Calculated properties

Compound & Space group & Case & Theory & Remark & Result \\
\hline
4H-SiC & - & vacancy on the Si sublattice adjacent to Si-site vanadium, 4H polytype, charge -1, spin 1, on the hexagonal site of Si and the quasi-cubic site of Si, about Cs symmetry, nucleus: Si with 4 C at 1.83 to 1.91 Å, 3.68 Å from the atom with the most spin, mean of 2 alike & DD-PBE0 on HSE06 geometries & - & site spin magnetisation (Voronoi-cell integration) 0.009 electrons \\
Al1 N1 & - & (Sc_Al–Ge_Al) defect complex, charge 0, spin 1/2, about C1 symmetry, nucleus: Sc with 4 N at 2.05 to 2.10 Å, part of the defect, 2.86 Å from the atom with the most spin & HSE06 hybrid DFT & this charge is never the stable one & site spin magnetisation (Voronoi-cell integration) 0.203 electrons; net s-electron spin within the atom's projector augmented-wave sphere 0.005 electrons; p contribution to the site's PAW-sphere spin magnetisation 0.020 electrons; d contribution to the site's PAW-sphere spin magnetisation 0.126 electrons \\
monoclinic HfO2 & - & Se_O center, charge +3, spin 1/2, on the O site with 3 Hf at a mean 2.08 Å, about C1 symmetry, nucleus: Hf with 6 O at 2.00 to 2.30 Å and 1 Se at 2.55 Å, 2.55 Å from the atom with the most spin & r²SCAN on HSE06 geometries & this charge is never the stable one & site spin magnetisation (Voronoi-cell integration) 0.001 electrons \\
cubic Y2O3 & Ia-3 & (H_i–V_Y) defect complex, charge -1, spin 1/2, on the Y site with 6 O at a mean 2.28 Å, about C1 symmetry, nucleus: Y with 6 O at 2.21 to 2.35 Å, 2.34 Å from the atom with the most spin & r²SCAN on HSE06 geometries & this charge is never the stable one & site spin magnetisation (Voronoi-cell integration) -0.009 electrons \\
monoclinic ZrO2 & P21/c & F on O's site next to Ti on Zr's site, charge 0, spin 1/2, on the O site with 3 Zr at a mean 2.09 Å, about C1 symmetry, nucleus: Zr with 7 O at 2.06 to 2.29 Å, 3.38 Å from the atom with the most spin & DD-PBE0 on HSE06 geometries & - & site spin magnetisation (Voronoi-cell integration) 0.004 electrons \\
Ga1 P1 & - & (V_P–N_P) defect complex, charge 0, spin 1/2, about C1 symmetry, nucleus: Ga with 3 P at 2.38 to 2.48 Å, 3.94 Å from the atom with the most spin & PBEsol on HSE06 geometries & this charge is never the stable one & site spin magnetisation (Voronoi-cell integration) 0.065 electrons \\
Ga1 N1 & - & (F_N–F_N) defect complex, charge +1, spin 1/2, about C1 symmetry, nucleus: F with 2 Ga at 1.94 to 2.02 Å and 1 F at 2.22 Å, part of the defect, 4.18 Å from the atom with the most spin & HSE06 hybrid DFT & this charge is never the stable one & site spin magnetisation (Voronoi-cell integration) 0.001 electrons \\
hexagonal La2O3 & - & (V_O–F_O) defect complex, charge -1, spin 1, on the O site with 6 La at a mean 2.73 Å and the O site with 4 La at a mean 2.39 Å, about Cs symmetry, nucleus: La with 6 O at 2.31 to 2.75 Å and 1 F at 2.93 Å, 3.71 Å from the atom with the most spin & r²SCAN on HSE06 geometries & - & site spin magnetisation (Voronoi-cell integration) 0.144 electrons \\
zinc-blende InP & F-43m & Mg on In's site next to a vacancy of P, charge +1, spin 1/2, about C3v symmetry, nucleus: P with 4 In at 2.52 to 2.59 Å, 2.52 Å from the atom with the most spin, mean of 3 alike & DD-PBE0 on HSE06 geometries & this charge is never the stable one & site spin magnetisation (Voronoi-cell integration) 0.029 electrons \\
Si & - & (Sn_Si–Au_Si) defect complex, charge +1, spin 1, about C3v symmetry, nucleus: Sn with 3 Si at 2.54 Å and 1 Au at 2.70 Å, part of the defect, 2.7 Å from the atom with the most spin & DD-PBE0 on HSE06 geometries & the ground state is unsure & site spin magnetisation (Voronoi-cell integration) 0.018 electrons \\
Ge & - & Co_Ge center, at the measured lattice, charge -1, spin 1, about C3v symmetry, nucleus: Ge with 1 Co at 2.39 Å and 3 Ge at 2.44 to 2.46 Å, 2.39 Å from the atom with the most spin & PBEsol on HSE06 geometries & a mean over unlike nuclei or directions; sensitive to the k-mesh & site spin magnetisation (Voronoi-cell integration) -0.018 electrons \\
zinc-blende GaAs & F-43m & Ti on Ga's site, charge 0, spin 1/2, about D2d symmetry, nucleus: Ti with 4 As at 2.51 to 2.52 Å, part of the defect and with the most spin & PBEsol on HSE06 geometries & a mean over unlike nuclei or directions; another electronic state than HSE06's & site spin magnetisation (Voronoi-cell integration) 0.885 electrons \\
ordered Hf0.5Zr0.5O2 & Pc & (Sc_Hf–La_Hf) defect complex, polar orthorhombic phase, Hf and Zr in alternate (001) planes, charge -1, spin 1/2, about C1 symmetry, nucleus: Hf with 7 O at 2.05 to 2.20 Å, 3.12 Å from the atom with the most spin & HSE06 hybrid DFT & this charge is never the stable one & site spin magnetisation (Voronoi-cell integration) -0.006 electrons; d contribution to the site's PAW-sphere spin magnetisation -0.005 electrons \\
tetragonal O4 Si1 Zr1 & I41/amd & (V_O–F_O) defect complex, charge 0, spin 1/2, about Cs symmetry, nucleus: Zr with 7 O at 2.10 to 2.29 Å, 3.01 Å from the atom with the most spin & PBEsol on HSE06 geometries & this charge is never the stable one & site spin magnetisation (Voronoi-cell integration) 0.081 electrons \\
rutile SnO2 & - & (Zn_Sn–Nb_Sn) defect complex, charge +1, spin 1, about C1 symmetry, nucleus: Sn with 6 O at 2.01 to 2.17 Å, 2.17 Å from the atom with the most spin, mean of 2 alike & r²SCAN on HSE06 geometries & - & site spin magnetisation (Voronoi-cell integration) -0.007 electrons \\
zircon-type HfSiO4 & - & (V_Hf–Si_Hf) defect complex, charge 0, spin 1, about C1 symmetry, nucleus: Si with 4 O at 1.59 to 1.67 Å, part of the defect, 3.97 Å from the atom with the most spin & DD-PBE0 on HSE06 geometries & - & site spin magnetisation (Voronoi-cell integration) 0.000 electrons \\
rutile GeO2 & - & Cu_Ge center, charge +1, spin 2, about C2v symmetry, nucleus: Cu with 6 O at 1.90 to 1.98 Å, part of the defect and with the most spin & DD-PBE0 on HSE06 geometries & - & site spin magnetisation (Voronoi-cell integration) 1.120 electrons \\
low quartz (SiO2) & - & Cd_Si center, charge +2, spin 2, about C2 symmetry, nucleus: Cd with 4 O at 2.12 to 2.13 Å, part of the defect, 2.12 Å from the atom with the most spin & PBEsol on HSE06 geometries & a lower, rearranged state exists; the ground state is unsure & site spin magnetisation (Voronoi-cell integration) 0.050 electrons \\
O1 Zn1 & - & (Sn_Zn–Ag_Zn) defect complex, charge +2, spin 1/2, about C1 symmetry, nucleus: Zn with 4 O at 1.94 to 2.00 Å, 3.05 Å from the atom with the most spin & r²SCAN on HSE06 geometries & - & site spin magnetisation (Voronoi-cell integration) 0.014 electrons \\
beta-Si3N4 & P63/m & Se on N's site, charge -2, spin 1/2, on the N site with 3 Si at a mean 1.74 Å, about C1 symmetry, nucleus: Si with 3 N at 1.79 to 1.86 Å, 1 Se at 2.36 Å and 1 Si at 2.45 Å, 2.99 Å from the atom with the most spin & DD-PBE0 on HSE06 geometries & this charge is never the stable one & site spin magnetisation (Voronoi-cell integration) 0.104 electrons \\